[TASK] Mg2Zn3S4Se (space group I-4m2, tetragonal): calculated min. direct gap = 4.251 eV
[GGA-PBEsol] platinum monogermanide (PtGe) (space group P6_3/mmc, hexagonal), cell parameters taken from NiGe: DOS near EF (about ±0.2 eV) = 0.267 states/eV per atom
[GFN1-xTB (tight binding)] MgTi2O4 (space group Fd-3m, cubic), (111) plane strained biaxially by -1.2%: calculated bandgap = 0.00 eV
[GGA-PBEsol] Cu2Au2In3Sn (space group Pmm2): heat of formation = -0.10 eV per atom